Computed values

r²SCAN+U predicts that MnHfF6 [R-3] has a volume of 16.2 Å³ per atom.